## homogeneous gas reaction in which ZrF4 and AlH3 swap ligands to yield ZrHF3 and AlH2F
collision-limit rate theory on ωB97M-V//ωB97X-D3(BJ) results
remark: not checked against measurements; no saddle was found, and the real rate may be far lower; the pair may be trapped as a complex
common logarithm of an upper bound on the high-pressure-limit reaction probability per collision at 100 °C: -3.0
common logarithm of an upper bound on the high-pressure-limit reaction probability per collision at 200 °C: -2.1
common logarithm of an upper bound on the high-pressure-limit reaction probability per collision at 300 °C: -1.6
common logarithm of an upper bound on the high-pressure-limit reaction probability per collision at 400 °C: -1.2

## homogeneous gas reaction in which RhH(CO)4 and AlCl3 swap ligands to yield RhCl(CO)4 and AlHCl2
collision-limit rate theory on ωB97M-V//ωB97X-D3(BJ) results
remark: not checked against measurements; no saddle was found, and the real rate may be far lower
common logarithm of an upper bound on the high-pressure-limit reaction probability per collision at 100 °C: -18.7
common logarithm of an upper bound on the high-pressure-limit reaction probability per collision at 200 °C: -14.7
common logarithm of an upper bound on the high-pressure-limit reaction probability per collision at 300 °C: -12.0
common logarithm of an upper bound on the high-pressure-limit reaction probability per collision at 400 °C: -10.1

## homogeneous gas reaction in which HfF4 and AlH(CH3)2 swap ligands to yield HfHF3 and Al(CH3)2F
collision-limit rate theory on ωB97M-V//ωB97X-D3(BJ) results
remark: not checked against measurements; no saddle was found, and the real rate may be far lower; one step's saddle wasn't found in DFT; the pair may be trapped as a complex
common logarithm of an upper bound on the high-pressure-limit reaction probability per collision at 100 °C: -1.6
common logarithm of an upper bound on the high-pressure-limit reaction probability per collision at 200 °C: -1.1
common logarithm of an upper bound on the high-pressure-limit reaction probability per collision at 300 °C: -0.9
common logarithm of an upper bound on the high-pressure-limit reaction probability per collision at 400 °C: -0.7

## the gas-phase ligand exchange ZrF4 + AlI3 → ZrF3I + AlFI2
collision-limit rate theory on ωB97M-V//ωB97X-D3(BJ) results
remark: not checked against measurements; no saddle was found, and the real rate may be far lower; the pair may be trapped as a complex
common logarithm of an upper bound on the high-pressure-limit reaction probability per collision at 100 °C: -0.2
common logarithm of an upper bound on the high-pressure-limit reaction probability per collision at 200 °C: -0.1
common logarithm of an upper bound on the high-pressure-limit reaction probability per collision at 300 °C: -0.1
common logarithm of an upper bound on the high-pressure-limit reaction probability per collision at 400 °C: -0.1